* Ca$_{2}$Zn$_{3}$GaGe$_{4}$ (space group P$\bar{4}$m2, tetragonal), $\mathrm{Zn_{Ge}}^{×}$ (site 3 of 3), cell size N$_{atoms}$ = 30: AM05 electronic density of states near the Fermi level (within about 0.4 eV) 0.286 states/eV per atom
* Ca4Sb2N, (100) film, about 10 Å thick (on the ordered crystal's own axes), with Zn for the outermost Ca: DFT (PBEsol) calculated band gap 0.0 eV
* Hf$_{2}$Zr$_{2}$NbS$_{10}$ (space group P3m1, trigonal), $\mathrm{Se_{S}}$ (site 4 of 10), 1 in every 30 substituted: rVV10 electronic density of states near the Fermi level (within about 0.4 eV) 0.236 states/eV per atom
* MnPd$_{5}$ (space group Amm2, orthorhombic), $\mathrm{Mn_{Pd}}^{×}$ (site 3 of 3), Pd-rich limit, 36-atom supercell: r2SCAN meta-GGA (remark: doubtful: it includes the strain energy of another functional's geometry) formation energy 0.2 eV
* Mg2Cd2SeTe3 (space group Pm): r2SCAN meta-GGA mean interatomic distance between cadmium and its 4 nearest neighbouring atoms 2.795 Å
* wurtz-stannite MgCu$_{2}$SiSe$_{4}$: RS-DDH calculated largest energy gap near the Fermi level 2.076 eV, calculated occupied-unoccupied gap 2.076 eV
* Cd3SeTe2 (space group C222), As substituting for Te (site 2 of 3), 12.5% As: r2SCAN meta-GGA cell length a 6.340 Å, unit-cell edge length b 19.32 Å, c 6.336 Å, mean dopant-site bond length (CN = 4) 2.617 Å, ΔV$_{atom}$/V$_{atom}$ -2.021 %
* In$_{3}$Se$_{4}$ (space group R$\bar{3}$m, rhombohedral), $\mathrm{Mo_{In}}$ (6-fold site), 1 in every 12 substituted: HSE06 hybrid DFT (remark: doubtful) total magnetization of the cell 2.868 μ_B
* FeCo$_{2}$Al$_{3}$(101) slab (space group P4/mmm, tetragonal), 10.7 Å slab: DFT (PBEsol) electron work function 4.3 eV
* InAlS$_{2}$ (space group C2/m, monoclinic): MGGAC calculated band gap 0.4 eV
* LiFeC$_{2}$O$_{6}$ (space group R$\bar{3}$, rhombohedral), $\mathrm{N_{O}}$, 1 in every 24 substituted: DFT (PBEsol) (remark: not the ground state) total magnetization of the cell 19 μ_B, largest local spin magnetic moment μ$_{spin}$ 3.941 μ_B
* Mg2Cd2HgSSe4 (space group Pm): r2SCAN meta-GGA calculated density 5.019 g cm⁻³, mean distance to the closest neighbouring atom 2.583 Å, cell length a 7.357 Å, unit-cell edge length b 4.257 Å, c 17.54 Å, conventional unit cell angle β 97.99 °
* NbVFe2 (space group P4/mmm): DFT (PBEsol) polycrystalline longitudinal sound velocity 6.490 km/s, v$_{t}$ (polycrystal) 3.202 km/s, Debye temperature from elastic constants 461.6 K
* SrPd$_{2}$Zn (space group C2/m, monoclinic), $\mathrm{Vac_{Sr}}^{×}$ (20-fold site), cell size N$_{atoms}$ = 36: r2SCAN meta-GGA electronic density of states near the Fermi level (within about 0.4 eV) 0.310 states/eV per atom
* Sn$_{5}$Ge$_{7}$ (space group P3m1, trigonal): HSE06 hybrid DFT calculated occupied-unoccupied gap 0.139 eV
* PuRh$_{3}$(111) slab (space group Pm$\bar{3}$m, cubic), 11.4 Å slab: SCAN+rVV10 (remark: doubtful: it includes the strain energy of another functional's geometry) surface energy per unit area 2.3 J/m^2
* SrZnOTe (space group P6$_{3}$mc, hexagonal): r2SCAN+D4 mean atomic volume 23 Å³/atom
* Sr$_{3}$Cu$_{2}$Fe$_{2}$As$_{4}$ (space group P$\bar{3}$m1, trigonal), $\mathrm{Fe_{Cu}}^{×}$, 33-site supercell, all Δμ = 0 relative to the elemental phases: MACE-MPA-0 (machine-learned potential) formation energy 1.2 eV
* KNa$_{2}$VSe$_{4}$(100) slab (space group I$\bar{4}$2m, tetragonal), 7.5 Å slab: DFT (PBEsol) surface energy per unit area 0.2 J/m^2
* Pb$_{2}$VO$_{4}$ (space group I4/mmm, tetragonal): HSE06 hybrid DFT (remark: doubtful) calculated band gap 0.7 eV
* β1-Ni$_{3}$Si(311) slab, 7.3 Å slab: r2SCAN meta-GGA electronic density of states near the Fermi level (within about 0.2 eV) 0.891 states/eV per atom
* Ba$_{2}$Mn$_{2}$As$_{2}$O (space group C2/m, monoclinic), $\mathrm{Vac_{As}}^{×}$, cell size N$_{atoms}$ = 28: PBEsol+DMFT largest screened d-shell local moment in the paramagnetic phase 4.739 μ_B, largest instantaneous d-shell magnetic moment 4.769 μ_B
* MgSc$_{3}$Ir$_{2}$(110) slab (space group P4/mmm, tetragonal), 8.8 Å slab: HSEsol+SOC (remark: doubtful) electronic density of states near the Fermi level (within about 0.2 eV) 0.672 states/eV per atom
* Cd$_{2}$SnBr$_{6}$ (space group C2/m, monoclinic), 2D sheet, 2-layer: optB86b-vdW calculated E$_{g}$^dir 2.499 eV
* CdHg$_{3}$S$_{2}$Te$_{2}$ (space group Amm2, orthorhombic): HSE06 hybrid DFT (remark: doubtful: the gap is so narrow that the bands may be inverted) orientationally averaged effective hole mass (harmonic average) 0.075 m_e
* BaCoSe$_{2}$O$_{8}$ (space group R$\bar{3}$, rhombohedral): DFT (PBEsol) largest local spin magnetic moment μ$_{spin}$ 2.539 μ_B
* BaIn2Ir4Sn4 (space group I-42m), (100) surface, 10.6 Å film: r2SCAN meta-GGA calculated band gap 0.0 eV
* RbKAu$_{2}$S$_{2}$ (space group Amm2, orthorhombic), $\mathrm{P_{S}}$ (6-fold site), 1 in every 8 substituted: HSE06 hybrid DFT calculated largest energy gap near the Fermi level 1.442 eV, calculated occupied-unoccupied gap 1.268 eV, total magnetization of the cell 1 μ_B, largest local spin magnetic moment μ$_{spin}$ 0.367 μ_B
* K$_{2}$CoV$_{2}$O$_{7}$ (space group P$\bar{4}$2$_{1}$m, tetragonal): PBEsol+DMFT largest screened d-shell local moment in the paramagnetic phase 2.813 μ_B, largest instantaneous d-shell magnetic moment 2.853 μ_B
* Mn7PdN2 (space group P4/mmm), Cl substituting for N, 1 in 8: r2SCAN meta-GGA (remark: doubtful) ΔE$_{sub}$ 3.0 eV
* Ga$_{4}$Al$_{3}$Sb$_{7}$ (space group R3, rhombohedral), $\mathrm{Vac_{Sb}}^{×}$ (next to 3 Al and 1 Ga), 28-site supercell, all Δμ = 0 relative to the elemental phases: DFT (PBEsol) formation energy 3.2 eV
* USi (space group Pnma, orthorhombic): BEEF-vdW magnetic moment 0.9 μ_B/atom